Computed values

| Crystal | System | Functional | Remark | BE(Mo 3d5/2) relative to the Fermi edge with single-line experimental calibration [eV] | Mo 3d5/2 binding energy shift relative to the substrate peak [eV] |
|---|---|---|---|---|---|
| clean Mo(110) | surface Mo atom (bonded to 10 Mo, and to 2 C of the adsorbate; level with the adsorbate-free surface's top heavy atom) beside the adsorbed product of the step Mo(CO)6 → Mo(CO)5* + CO*, surface concentration Γ = 0.89 nm⁻² | PBEsol ΔSCF on r2SCAN+rVV10 geometries | its lab check passed, but had no case like this; the product may have lower forms | 227.57 | -0.33 |